First-principles data

Within r²SCAN, Sc4MgRuGa2 in R-3m is found to have a 4p orbital population per Ga atom (occupied states) of 2.9 and a Ga 4p-band center vs. E_F (occupied states) of -2.38 eV.